| Crystal | Space group | System | measured | Method | Remark | Result |
|---|---|---|---|---|---|---|
| beta-Si3N4 | P63/m | (0001) surface, 4.4 Å film | bulk Si3N4 (amorphous): band gap 5.0 eV (approximate value) | HSE06@PBE | - | theoretical band-gap energy 2.62 eV |
| (11-20)-oriented delafossite CoO2Pt surface | - | 5.6 Å thick film | - | PBEsol | - | surface formation energy 1.88 J/m^2 |
| ZnInGaTe4 | I-4 | - | - | PET-OMAD-S (machine-learned potential) | - | C44 22.07 GPa; maximum zone-centre vibrational frequency of the computational cell 207.1 cm-1; ZnIn2Te4–ZnGa2Te4 mixing energy (I-4 endmembers as reference) 0.115 meV per atom; ν_H 0.270; polycrystalline longitudinal elastic wave velocity v_l 3.249 km s⁻¹; v_t (polycrystal) 1.825 km s⁻¹ |
| cadmium tin oxide (CdSnO3) | - | (0001)-oriented slab, ≈15-Å-thick layer with the outermost Cd substituted by Mg, indices in the ordered crystal's lattice basis | - | HSE06@PBE | - | theoretical band-gap energy 3.30 eV |
| (001)-oriented α-cristobalite O2Si surface | #92 | 8.8 Å thick film | bulk O2Si (hexagonal, P3121): band gap 8.9 eV (direct) | HSE06 | - | theoretical band-gap energy 5.39 eV |
| potassium yttrium fluoride (KYF4) | #166 | (11-20)-oriented surface, 4.0 Å thick film | - | LDA | - | electron affinity (EA) 1.43 eV |
| SeTeZn2 | #8 | - | - | PBEsol | - | electron band mass 0.09 m_e |
| (0001)-oriented intermetallic MnCo2 surface | #164 | 5.9 Å thick film | - | PBEsol | doubtful | surface formation energy 2.56 J/m^2 |
| CaF2-type CoSi2 | - | As atom occupying a Si lattice site, 1/16 substitution | - | LDA | - | substitution energy E_sub 0.81 eV |
| indium gallium sulfide (InGaS3) | #8 | (010)-oriented surface, 7.6 Å thick film | - | PET-OMAD-S (machine-learned potential) | - | surface formation energy 0.23 J/m^2 |
| (001)-oriented intermetallic Ni3Cd2Sn2 surface | #12 | 14.7 Å thick film | - | optB88-vdW | - | mean density of states in a window of roughly ±0.2 eV centred on E_F 0.675 states/eV per atom |
| (100)-oriented orthorhombic BaH2 surface | - | 13.3 Å thick film | - | vdW-DF-cx | - | theoretical E_g (direct) 3.245 eV |